- α-AlF3(01-12) with a single AlF3 ad-unit, reaction Al* + 3 F* + 3 Hacnac(g) → Al(acnac)3(g) + 3 HF(g) (acnac = 4-iminopent-2-en-2-olate) at the added Al atom (originally bonded to 5 F), 1.92 nm² surface cell: HSE06-D3(BJ)//r2SCAN+rVV10 (remark: r2SCAN+rVV10 missed its lab check on which materials etch) energy of the overall reaction per atom removed 2.74 eV
- surface-fluorinated monoclinic ZrO2(-111) (F coverage: 18.0 atoms/nm²), reaction Zr* + 4 F* + HCl(g) → Zr vacancy + ZrF3Cl(g) + HF(g) at a top Zr atom (originally bonded to 6 F; already out on the surface, 6.4 Å from its lattice site), on a reconstructed surface, cell area 1.33 nm²: r2SCAN+rVV10 (remark: this method missed its lab check on which materials etch; the surface has many rebuilt forms, and lower ones may exist; the surface is metastable, as it has a lower form) energy of the overall reaction per atom removed 2.72 eV
- bulk ScF3 in Pm-3m, etch reaction ScF3(s) + DME(g) → ScF3(DME)(g) (DME = 1,2-dimethoxyethane): HSE06-D3(BJ)//r2SCAN+rVV10 (remark: only r2SCAN+rVV10 has a lab check's verdict) energy of the overall reaction per atom removed 1.86 eV
- ZnF2(110), reaction Zn* + 2 F* + CH3COOH(g) → Zn vacancy + ZnF(CH3COO)(g) + HF(g) at a top Zn atom (originally bonded to 5 F), 1.65 nm² cell: HSE06-D3(BJ)//r2SCAN+rVV10 (remark: r2SCAN+rVV10 missed its lab check on which materials etch) energy of the overall reaction per atom removed 3.37 eV